First-principles data

## rock-salt magnesium telluride, initial structure: rock salt
PET-MAD-S 1.6+D3(BJ) (machine-learned potential) results
formation energy per atom: -1.02 eV per atom
lab value: MgTe (wurtzite, P63mc): formation enthalpy -209.3 kJ/mol (298 K)

## SiSn (F-43m)
vdW-DF-cx results
formation energy per atom: 0.16 eV per atom